Simulation summary

When a full inhibitor layer of acetic acid (bound by AcOH + OH* → C2H3O2* + H2O) on amorphous WO3 with 4.1 OH per nm² (a model of tungsten's native oxide) (1.46 nm² cell, 3.4 molecules per nm²) is calculated with rev-vdW-DF2//r2SCAN+rVV10 (remark: r2SCAN+rVV10 missed its lab check on layers' densities and losses; another form might fill its gaps; one patch of a glass that a learned potential made), the mean energy of reaction per molecule is 0.10 eV and the reaction energy of putting back the most weakly held molecule is 0.33 eV.

When the asymmetric 35.4° grain boundary (1 -4 1)/(-11 -4 5) (Σ27) in fluorite AuAl2 is calculated with LAK + Landauer transport (remark: the same calculation in r2SCAN missed its lab check on pure metals' clean boundaries; may not be converged), the areal resistance is 1.19 fΩ m², the mean electron reflection probability for incidence from the (1 4̄ 1) grain is 47.2 %, the mean electron reflection probability for incidence from the (1̄1 4̄ 5) grain is 46.4 % and the Landauer–Büttiker conductance per unit area is 0.3937 ×10¹⁵ S/m².

We ran r2SCAN+rVV10 on monoclinic P21/c ZrO₂ doped with 12.5% Ce on the cation sites (+2% biaxial strain relative to the polar phase's (001) plane, lowest-energy orientation for this phase, one Zr₂₈Ce₄O₆₄ SQS cell) and found that its volumetric mass density is 5.923 g cm⁻³ and its effective polar optical phonon frequency is 329 1/cm.

When an O atom (bonded to 2 In and 1 Ga; to 1 In, 1 Ga and 1 Zn without the defect; 3.49 Å from the defect) at interstitial H (charge +1; as a hydroxyl; nearest metals Ga at 2.5 Å, Ga at 2.7 Å, In at 2.8 Å, Ga at 3.3 Å and Ga at 3.9 Å) in low-density amorphous InGaZnO₄ (4.75 g/cm³) is calculated with HSE06 on r2SCAN geometries (remark: such values missed their lab check; a learned potential made the glass; includes a lasting rearrangement of the glass), the ¹⁷O QCC (C_Q) is -5.17 MHz.

We ran CCSD(T)//ωB97X-D3(BJ) on the gas-phase dissociative ionization e⁻ + ZnCl(O2CH) → ZnCl + O2CH⁺ (rearranged) + 2 e⁻ (remark: not checked against measurements) and found that its 0 K thermochemical limit for the reaction is 12.16 eV.

We ran r2SCAN-D4//ωB97X-D3(BJ) on the electron-induced dipolar dissociation of gaseous CClBr₂ into Cl⁻ and CBr₂⁺ (remark: not checked against measurements) and found that its 0 K thermochemical limit for the reaction is 8.11 eV.

When Pt₁₃In₉ (space group C2/m) (relaxed using the r2SCAN functional, b the shortest axis and a the longest) is calculated with DFT-HSE06, the ρ·λ (constant-MFP model, with ρ taken as 3/Tr σ) is 22.5 ×10⁻¹⁶ Ω m².

When a Re-on-Si substitution (Re_Si) in sinoite (disilicon dinitride oxide) is calculated with r2SCAN with HSE06 band edges (remark: spin-orbit coupling matters here, and is left out; less sure for a partly filled d or f shell; the host's gap may be too narrow), the (2+/+) double donor level above the valence band is 1.06 eV, the (2+/+) double donor level below the conduction band is 5.56 eV, the (+/0) donor level above the valence band is 2.86 eV, the (+/0) donor level below the conduction band is 3.76 eV, the (0/2−) transition level above the valence band is 4.55 eV and the (0/2−) transition level below the conduction band is 2.06 eV.